First-principles data

V2MnCo (space group P4/mmm, #123) by vdW-DF-cx -> enthalpy of formation -0.2 eV per atom
ordered Hg0.5Zn0.5Se0.5Te0.5 (space group P3m1, #156) by PET-OMAD-S (machine-learned potential) -> enthalpy of formation -0.3 eV per atom
sphalerite-type CdSe by LAK (remark: doubtful: it includes the strain energy of another functional's geometry) -> enthalpy of formation -0.8 eV per atom; vs observed: CdSe (α, P63mc): formation enthalpy -136.6 kJ/mol (298.15 K, emf)
MoIr (space group P-6m2) by LDA -> enthalpy of formation -0.2 eV per atom
LiBC5 (space group Amm2, #38) by PET-OMat-S (machine-learned potential) -> enthalpy of formation -0.2 eV per atom
NbW2S6 (space group Cm, #8), two-dimensional (2D) nanosheet, 1-layer-thick film by rVV10 -> enthalpy of formation -0.9 eV per atom
RhAg3 (space group Cmmm) by PET-OMat-S (machine-learned potential) -> enthalpy of formation 0.2 eV per atom
beta-HgS (space group F-43m, #216) by PBE (remark: doubtful: it includes the strain energy of another functional's geometry) -> enthalpy of formation -0.2 eV per atom; vs observed: formation enthalpy -53.6 kJ/mol (black, cubic)
inverse perovskite Ba3PbO (space group Pm-3m, #221) by PBEsol -> enthalpy of formation -1.4 eV per atom
Li2N2S5O (space group C2, #5) by LDA -> enthalpy of formation -0.3 eV per atom
ordered SnS1.5Se0.5 (space group Cm, #8), two-dimensional (2D) nanosheet, 1-layer-thick film by LDA (remark: doubtful: it includes the strain energy of another functional's geometry) -> enthalpy of formation -0.4 eV per atom
ordered Li2HfMo0.5W0.5O6 (space group C2, #5) by rSCAN (remark: doubtful: it includes the strain energy of another functional's geometry) -> enthalpy of formation -2.7 eV per atom
BiSb3O4Br4 (space group I4mm, #107) by LDA -> enthalpy of formation -1.4 eV per atom
TiIrSi2 (space group Pmc2_1, #26) by PBE -> enthalpy of formation -0.5 eV per atom
ordered Al0.5In0.5CuO2 (space group P-3m1, #164) by r2SCAN -> enthalpy of formation -1.7 eV per atom
Sc3GaBAlN6 (space group Cm) by WC (remark: doubtful: it includes the strain energy of another functional's geometry) -> enthalpy of formation -1.4 eV per atom